r2SCAN on r2SCAN+rVV10 geometries predicts that V-substituted 2H-WS2 (P63/mmc, 4.17% of W replaced, N_V = 7.7×10²⁰ cm⁻³) (layered crystal in bulk form, neutral dopant superlattice, r2SCAN+rVV10 cell parameters of the undoped host, SOC excluded) (remark: not checked against measurements) has an average energy of the resonant V d level in the conduction band (VBM = 0) of 1.79 eV, a lower edge of the V d level in the conduction band relative to the VBM of 1.26 eV, an upper edge of the V d level in the conduction band relative to the VBM of 2.34 eV, a fractional occupation of the V d level in the conduction band of 0.0 % and a degree of localisation on V of the V d level in the conduction band of 32 %.